Calculated properties

When a C atom (in CH3; bonded to 3 H, and to In of the surface) of the adsorbed product of the step InMe3 → InMe2* + Me* on clean (110) surface of InP (0.68 nm⁻² coverage) is calculated with PBEsol ΔSCF on r2SCAN+rVV10 geometries (remark: not checked against measurements; the product may have lower forms), the chemical shift ΔEb of the C 1s core level relative to C with 3 H and one In as bonded neighbours in an isolated In(CH3)3 molecule is -1.53 eV.
We ran HSE06 ΔSCF on r2SCAN geometries on the C-Sc pair (C_O–Sc_Hf) in HZO [Pc, No. 7] (polar orthorhombic phase, Hf and Zr in alternate (001) planes, charge -1, on the O site with 2 Hf at 2.04 to 2.13 Å and 1 Zr at 2.17 Å, atom: C with 1 O at 1.53 Å, 2 Zr at 2.17 to 2.55 Å, 1 Hf at 2.19 Å and 1 Sc at 2.20 Å, part of the defect) (remark: such values missed their lab check) and found that its C 1s core-level shift with respect to C_O in the -2 charge state is 2.48 eV.
We ran r2SCAN ΔSCF on r2SCAN+rVV10 geometries on a C atom (bonded to 3 H and N; one of 2 alike) of intact adsorbed SiMe3(NMe2) on bare β-Si3N4 (10-10) surface (0.76 nm⁻² coverage) (remark: not checked against measurements; a bond of the surface opens) and found that its C 1s binding energy shift vs. C bound to 3 H and N in gas-phase DMATMS is 1.09 eV, its initial-state term of the carbon 1s core-level shift (CLS), taking carbon bonded to 3 H and N in an isolated (CH₃)₃SiN(CH₃)₂ molecule as zero is 2.31 eV and its screening part of the carbon 1s core-level shift measured from C with 3 H and one N as bonded neighbours in SiMe3(NMe2) vapour is -1.22 eV.
When a C atom (in C2H6GaO; bonded to 3 H and C) of the adsorbed product of the step O-GaEt2* + H2O → O-GaEt(OH)* + C2H6 (earlier: GaEt3 binds at O-H and loses Et as C2H6) on hydroxylated bixbyite In2O3(111), with 3.4 bridging OH per nm² (coverage 0.56 per nm²) is calculated with HSE06 ΔSCF on r2SCAN+rVV10 geometries (remark: not checked against measurements; the product may have lower forms), the C 1s XPS chemical shift vs. C bonded to 3 H and one C in gaseous TEGa is -1.32 eV.